Computed values

Compound  Symmetry  Method  Volume per atom [Å³/atom]
Sn3Se2Te  Immm, orthorhombic  PET-OMAD-S (machine-learned potential)  28